formula; symmetry; method; theoretical smallest vertical gap relative to the band gap Eg, both from DD-RSH-CAM [eV]
LuGaO₃; P6₃cm, no. 185; DD-RSH-CAM with spin-orbit coupling; 0.05
Cd₂TiO₄; Pbam, no. 55; DD-RSH-CAM with spin-orbit coupling; 0.00